## RuCp2 adsorbed on fluorinated α-Al2O3(0001), with 5.1 terminal F and 5.1 bridging F per nm², coverage 0.73 per nm², intact
r2SCAN+rVV10 results
remark: a bond of the surface opens
shortest bond from adsorbate Ru to surface Al: 2.55 Å
largest change in Ru-C bond length on adsorption: 0.038 Å
largest change in C-C bond length on adsorption: 0.019 Å

## RuCl2(CO)3 on the Al-terminated (100) surface of RuAl precovered with 3.7 Cl/nm², 1.07 nm² cell
rev-vdW-DF2 results
remark: the search may have missed a lower arrangement of the layer
shortest bond from adsorbate Ru to surface Al: 2.71 Å
shortest bond from adsorbate O to surface Al: 2.18 Å
shortest bond from adsorbate Cl to surface Al: 2.32 Å
longest Ru-C bond length within the adsorbate: 2.02 Å
longest C-O bond length within the adsorbate: 1.18 Å
longest Ru-Cl bond length within the adsorbate: 2.53 Å